Q: What does r²SCAN+rVV10 give for Ba3Pb5S8 (barium lead sulfide) in R-3m?
A: The volume is 29 Å³ per atom.

Q: What does r²SCAN, from the optical spectrum give for PdZnAs (palladium zinc arsenide) in F-43m?
A: The plasma energy of the free electrons is 6.44 eV.